At the HSE06 ΔSCF on r²SCAN+rVV10 geometries level, a surface Hf atom (bonded to 6 O, and to N of the adsorbate; 0.6 Å below the adsorbate-free surface's top heavy atom) beside intact adsorbed HfCp(NMe2)3 on clean monoclinic HfO2(001) surface (coverage 0.95 per nm²) (remark: its lab check passed, but had no case like this; the surface is metastable, as it has a lower form; partly dissociated, with a bond stretched by over 18%; a bond of the surface opens; less sure for a transition metal in a compound) shows a Hf 4f7/2 CLS relative to the substrate component of -0.21 eV.